At the GGA-PBEsol level, HfP2S6 (Fdd2, no. 43) (-1% (001) biaxial strain) (remark: doubtful) shows a conduction-band effective mass of 1.76 m_0.

At the LDA (VWN) level, Cd2ZnS3 (P3m1) shows a conduction-band effective mass of 0.12 m_0.

At the GGA-PBEsol level, alpha-Si3N4 shows a conduction-band effective mass of 0.69 m_0. In the lab, Si3N4 (amorphous) shows an electron mass of 0.5 m_e (film, approximate value).

At the PBE+D3(BJ) level, PbGeF8 (C2/m, no. 12) shows a conduction-band effective mass of 0.87 m_0.